Calculated properties

At the B3PW91 level, double perovskite Ba₂O₆SbY [Fm-3m] shows a theoretical band-gap energy of 5.90 eV.
At the HSE level, InAl4P4As [R3m] (+1% uniaxial strain along [1-100]) shows a theoretical band-gap energy of 1.87 eV.
At the GAM level, ordered Mo₀.₇₅W₀.₂₅Se₃ [R-3] shows a theoretical band-gap energy of 0.00 eV.
At the HSE level, C₄SiTiV₂ [P3m1] (+2.25% [0001] uniaxial strain, lateral dimensions fixed) shows a theoretical band-gap energy of 0.00 eV.
At the evGW0@PBEsol level, Al4TeSeS2 [R3m] shows a theoretical band-gap energy of 1.37 eV.
At the r²SCAN level, Hg₂MgSnTe₄ [I-4] shows a theoretical band-gap energy of 0.60 eV.
At the B3LYP level, ordered Mg₀.₅Hg₀.₅Se [C2/m] shows a theoretical band-gap energy of 2.14 eV.
According to HISS, CoCuSn₈ [C222] (using the CuPtSn₈ cell parameters) has a theoretical band-gap energy of 0.00 eV.
At the HSE level, Na4Hg4TeSe3 [Cm] shows a theoretical band-gap energy of 2.01 eV.
According to EV93, RbScTe2 [P63/mmc] (-0.8% biaxial strain in the (0001) plane) has a theoretical band-gap energy of 1.06 eV.
According to HSE, ZrSi2-type Ge₂Hf has a theoretical band-gap energy of 0.00 eV. As measured, Ge2Hf (Cmcm) has a band gap of 0 eV (a metal, no gap).
At the HSE level, sphalerite-type CdSe (biaxially strained by -1.5% in the (111) plane) shows a theoretical band-gap energy of 1.49 eV. In experiments on unstrained CdSe (zincblende, F-43m), the band gap is 1.7 eV (300 K).
At the LC-ωPBE level, Hf₂N₂Se [Immm] shows a theoretical band-gap energy of 8.10 eV.
According to HSE, LaPtSi [I4₁md] (biaxially strained by -0.5% in the (001) plane) has a theoretical band-gap energy of 0.00 eV. Measurements on unstrained LaPtSi (tI12, I41md) find a band gap of 0 eV (a metal, no gap).
According to rev-vdW-DF2, Mg₂Pb₃S₅ [R-3m] has a theoretical band-gap energy of 0.32 eV.
At the HSEsol level, 4Hb-TaS2 [P63/mmc] (-0.5% biaxial strain in the (0001) plane) shows a theoretical band-gap energy of 0.00 eV.
At the GGA-PBEsol level, FeCuAl [P4/nmm] shows a theoretical band-gap energy of 0.00 eV.
At the HSE level, CuHg2InSe4 [I-4] (+1% biaxial strain in the (001) plane, other dimensions held) shows a theoretical band-gap energy of 0.25 eV.
According to sX-LDA, IrW [P4/mmm] has a theoretical band-gap energy of 0.00 eV.
According to rev-vdW-DF2, AuIn₂Zr [P4/mmm] has a theoretical band-gap energy of 0.00 eV.
According to N12, TiRuTe [F-43m] has a theoretical band-gap energy of 0.78 eV.
According to HSE, BiSbNb2O8 [I-4] has a theoretical band-gap energy of 3.22 eV.
At the HSE level, Rh₄Ru₂Sc₃Zr₃ [I4/mmm] shows a theoretical band-gap energy of 0.00 eV.
According to WC, AlAsB₃P₃ [Amm2] (under 3 GPa) has a theoretical band-gap energy of 0.00 eV.